Computed values

HF/α-cristobalite SiO$_2$(101) with 4.9 F nm⁻², non-dissociative adsorption, θ = 0.61 nm⁻² by HSE06-D3//r2SCAN+rVV10 (remark: not checked against measurements) -> E$_{ads}$ (negative for stable adsorption) -0.17 eV